DFT results

r2SCAN run on FeBi3O7 in C2221, no. 20 finished: E_f = -1.22 eV per atom
r2SCAN run on VAl2O5 in Cmcm, no. 63 finished: E_f = -3.01 eV per atom